Simulation summary

Q: What does CCSD(T)//PBE0-D3(BJ) give for the gas-phase reaction SiMe3(NEt2) + HF → SiMe2F(NEt2) + CH4?
A: The ΔH_298K for the reaction is -163.1 kJ mol⁻¹.